DFT results

formula & system & method & remark & ETS relative to the gas-phase reactant [eV] \\
\hline
the reaction HCOOH* → HCO* + OH* on Rh(111) precovered with 2.5 Me-amd per nm² & 1.57 nm² cell, Me-amd: N,N'-dimethylacetamidinate & rev-vdW-DF2 & this method missed its lab check on clean surfaces' barriers; the barrier may be too high, as the path starts above the reactants' lowest state; any barrier to entering the layer is left out & -0.33 \\
reaction Ru(cymene)(chd)* → Ru(cymene)* + chd* on Ru(0001) precovered with 3.8 NH per nm² & 1.59 nm² cell, chd: 1,3-cyclohexadiene, cymene: p-cymene & optB88-vdW//rev-vdW-DF2 & the same calculation in rev-vdW-DF2 missed its lab check on clean surfaces' barriers; the path may rise further; any barrier to entering the layer is left out; only an estimate, as no saddle converged & 0.14 \\
surface reaction Mo(C6H6)2* → Mo(cyclo[CCHCHCHCHCH])(C6H6)* + H* on Mo(321) precovered to 6.6 × 10¹⁴ CO per cm² & 1.67 nm² cell & rev-vdW-DF2 & this method missed its lab check on clean surfaces' barriers & -2.89 \\